First-principles data

KCuZrS3 [Cmcm]; r²SCAN; shear modulus 28 GPa; Young modulus 68 GPa
elemental sulfur [P3221, trigonal]; r2SCAN+rVV10; shear modulus 11 GPa; Young modulus 28 GPa [lab value: S (Fddd): Young's modulus 19.4 GPa; S (amorphous, glassy): shear modulus 2.1 GPa (273 K)]
YSbSe3 [R3m, rhombohedral]; r2SCAN+D4; shear modulus 20 GPa; Young modulus 50 GPa
Cu5Pt2Ge [Pbam, orthorhombic]; r²SCAN; shear modulus 53 GPa; Young modulus 144 GPa